{"formula": "C9H7N5", "sg": "P-1, #2", "xc": "r2SCAN + spin-orbit coupling", "valence spin splitting [meV]": 0.00, "valence spin splitting coefficient α [eV Å]": 0.00, "conduction spin splitting [meV]": 0.00, "conduction spin splitting coefficient α [eV Å]": 0.00}
{"formula": "Ga2Te2Se", "sg": "Cc", "xc": "r2SCAN + spin-orbit coupling", "valence spin splitting [meV]": 17, "valence spin splitting coefficient α [eV Å]": 0.54, "conduction spin splitting [meV]": 12, "conduction spin splitting coefficient α [eV Å]": 0.69}